Simulation summary

Task: estimate the DFT-LDA result for a neutral arsenic-on-niobium antisite defect (next to 2 As and 4 P) in orthorhombic Nb$_2$AsP (space group No. 44) (cell size N$_{atoms}$ = 36).
Answer: near-Fermi-level density of states (DOS, window half-width ≈ 0.4 eV) 0.399 states/eV per atom

Task: estimate the PBE+D3(BJ) result for the wurtzite cadmium(II) selenide (10$\bar{1}$0) surface (slab thickness = 7.6 Å).
Answer: EA 4.30 eV
As measured, CdSe (hexagonal, P63mc) has an electron affinity of 4.95 eV.